When F2FeO2 (P-1) is calculated with r2SCAN+U+rVV10, the largest spin moment within a sphere is 3.47 μB.
We ran r2SCAN+U on MnCr2IrO8 (Cmmm) and found that its field gradient Vzz (Ir) is 15.4 ×10²¹ V/m², its field gradient's asymmetry (Ir) is 0.42, its quadrupole coupling size (Ir) is 304 MHz and its highest NQR line (Ir) is 157 MHz.
We ran r2SCAN+rVV10 on As2BaSi (I-42d) and found that its rms displacement at 298 K (Ba, c) is 0.124 Å, its rms displacement at 298 K (Ba, perpendicular to c) is 0.102 Å, its rms displacement at 298 K (Si, c) is 0.095 Å, its rms displacement at 298 K (Si, perpendicular to c) is 0.089 Å, its rms displacement at 298 K (As, c) is 0.125 Å and its rms displacement at 298 K (As, perpendicular to c) is 0.089 Å.
We ran r2SCAN meta-GGA on IrSiY2 (Amm2) and found that its field gradient Vzz (Ir) is 20.0 ×10²¹ V/m², its field gradient's asymmetry (Ir) is 0.73, its quadrupole coupling size (Ir) is 395 MHz, its highest NQR line (Ir) is 214 MHz and its field gradient's asymmetry (Si) is 0.26.
When holes in NiPd3S4 (P42/m) is calculated with HSE06 with spin–orbit coupling, the Seebeck coefficient at 900 K (doping 1e+18 per cm³) is 535 μV/K, the Seebeck coefficient at 900 K (doping 1e+19 per cm³) is 538 μV/K, the Seebeck coefficient at 900 K (doping 1e+20 per cm³) is 346 μV/K and the Seebeck coefficient at 900 K (doping 1e+21 per cm³) is 176 μV/K.
We ran r2SCAN with spin–orbit coupling on conduction electrons in magnetoplumbite-type Al12CaO19 and found that its highest power factor over relaxation time (300 K) is 2.8 ×10¹⁰ W/(m K² s), its highest power factor over relaxation time (600 K) is 7.3 ×10¹⁰ W/(m K² s) and its highest power factor over relaxation time (900 K) is 12 ×10¹⁰ W/(m K² s).
When AuCTi2 (R-3m) is calculated with r2SCAN meta-GGA, the quadrupole coupling size (Au) is 384 MHz and the highest NQR line (Au) is 192 MHz.
When holes in Sm3TlC (Pm-3m) is calculated with HSE06 hybrid DFT, the highest power factor over relaxation time (300 K) is 15 ×10¹⁰ W/(m K² s), the highest power factor over relaxation time (600 K) is 50 ×10¹⁰ W/(m K² s) and the highest power factor over relaxation time (900 K) is 73 ×10¹⁰ W/(m K² s).
We ran r2SCAN meta-GGA on CrF8Na2 (C2/m) and found that its distance to the valence top of the other spin is 0.73 eV.
When FeSb2Sc3Zr3 (P-62m) is calculated with r2SCAN with spin–orbit coupling, the magnetic anisotropy constant is 0.14 MJ/m³ and the magnetic anisotropy energy is 0.17 meV per magnetic atom.
We ran r2SCAN with HSE06 band edges on O-site C in triclinic Ag2Mo2O7 (Wyckoff position 2i (0.14, 0.75, 0.84), chemical potentials set by the decomposition products) and found that its formation energy with Fermi level at valence band top (charge +4) is 1.58 eV.
When C2LiO6Pb (R-3) is calculated with r2SCAN shifted to the HSE06 gap, the refractive index at 589 nm is 1.84, the birefringence at 589 nm is 0.279 and the onset of direct absorption at 1 per μm is 1.21 eV.
We ran r2SCAN+U on Cr2O12S3 (R-3) (600 K) and found that its lattice thermal conductivity (a) is 1.8 W/(m K), its lattice thermal conductivity (b) is 1.8 W/(m K) and its lattice thermal conductivity (c) is 1.9 W/(m K).
We ran r2SCAN with spin–orbit coupling on CoNiAl2 (P4/mmm) and found that its magnetic anisotropy constant is -0.062 MJ/m³ and its magnetic anisotropy energy is -0.018 meV per magnetic atom.
When CoMnSi2Y (I-4m2) is calculated with r2SCAN with spin–orbit coupling, the magnetic anisotropy constant is -0.21 MJ/m³ and the magnetic anisotropy energy is -0.051 meV per magnetic atom.
We ran r2SCAN with spin–orbit coupling on C12H2AgBr2N4 (P-1) (remark: The undoped crystal's own electrons and holes change the coefficient by 10 μV/K or more up to 10¹⁸ per cm³ at 300 K, up to 10²⁰ at 600 K and up to 10²⁰ at 900 K, and the second set's often at heavier doping and lower temperature too. Those values hang on the gap, and on giving electrons and holes the same relaxation time. r2SCAN usually makes a gap too narrow. HSE06 gives these bands a gap of 0.55 eV) and found that its undoped Seebeck coefficient (best conducting, 300 K) is 6 μV/K.
We ran r2SCAN with spin–orbit coupling on 2H-AgGaO2 (remark: The undoped crystal's own electrons and holes change the coefficient by 10 μV/K or more up to 10¹⁸ per cm³ at 900 K, and the second set's often at heavier doping and lower temperature too. Those values hang on the gap, and on giving electrons and holes the same relaxation time. r2SCAN usually makes a gap too narrow. HSE06 gives these bands a gap of 2.05 eV) and found that its undoped carriers of each sign (600 K) is 2.9e+15 per cm³.
When an interstitial H atom in ordered Ge0.25Si0.75O2 (P3221) (at the allowed chemical potentials that minimize its formation energy) is calculated with r2SCAN with HSE06 band edges, the formation energy with Fermi level at valence band top (charge +1) is -2.27 eV and the formation energy with Fermi level at valence band top (charge 0) is 1.74 eV.
When CaAu2Ga2 (I4/mmm) is calculated with r2SCAN meta-GGA, the quadrupole coupling size (Au) is 150 MHz and the highest NQR line (Au) is 75.0 MHz.
When the hexagonal CaIn2P2(0001)/trigonal SrMg2Bi2(0001) heterojunction is calculated with r2SCAN+rVV10 with HSE06 band edges (remark: this method missed its lab check), the valence offset (film less substrate) is -0.31 eV.
We ran r2SCAN meta-GGA on Au-197 Mossbauer data on Au2NbTa2 (I4/mmm) and found that its quadrupole splitting (Au) is -1.28 mm/s, its field gradient Vzz (Au) is -12.1 ×10²¹ V/m² and its field gradient's asymmetry (Au) is 0.00.
We ran r2SCAN meta-GGA on Au-197 Mossbauer data on AuHf2Si2 (P4/mbm) and found that its quadrupole splitting (Au) is -0.66 mm/s, its field gradient Vzz (Au) is -6.20 ×10²¹ V/m² and its field gradient's asymmetry (Au) is 0.00.
We ran r2SCAN meta-GGA on Ca(PF6)F (P-1) (at 300 K) and found that its four phonon percent of heat carrying phonons scattering is 16 and its tunnelling percent of conductivity is 16.
We ran r2SCAN with spin–orbit coupling on CuNi3 (I4/mmm) and found that its magnetic anisotropy constant is -0.32 MJ/m³ and its magnetic anisotropy energy is -0.029 meV per magnetic atom.